Calculations on a surface Ni atom (bonded to H and 4 Si, and to B of the adsorbate; 0.2 Å above the adsorbate-free surface's top heavy atom) beside intact adsorbed BH3 on bare NiSi(010), in the setting Pnma, whose b is the shortest axis (coverage 0.89 per nm²) with PBEsol ΔSCF on r2SCAN+rVV10 geometries (remark: its lab check passed, but had no case like this; the thin slab distorts; the surface is metastable, as it has a lower form) yield a core-level Ni 2p3/2 binding-energy shift (relative to the substrate's own line) of -0.61 eV.
Calculations on a Ni atom (in C3NiO3; bonded to 3 C, and to 3 Al of the surface) of the adsorbed product of the step Ni(CO)4 → Ni(CO)3* + CO* on pristine aluminum (111) substrate (at a coverage of 0.91/nm²) with PBEsol ΔSCF on r2SCAN+rVV10 geometries (remark: not checked against measurements; the product may have lower forms; less sure for a transition metal in a compound) yield a core-level Ni 2p3/2 binding-energy shift (relative to Ni bonded to 4 C in gaseous Ni(CO)4, after adding the adsorbate-free surface's work function) of -2.80 eV.
Calculations on a surface Ni atom (bonded to 9 Ni, and to O of the adsorbate; level with the adsorbate-free surface's top heavy atom; one of 3 alike) beside reacted MoO2Cl2 (split into ClMoO2 (on Ni) and Cl (on Ni)) on bare Ni(111) (coverage 1.20 per nm²) with RPBE ΔSCF on r2SCAN+rVV10 geometries (remark: its lab check passed, but had no case like this; other products may be lower; about the mean of a spin-split line) yield a core-level Ni 2p3/2 binding-energy shift (relative to the substrate's own line) of -0.17 eV.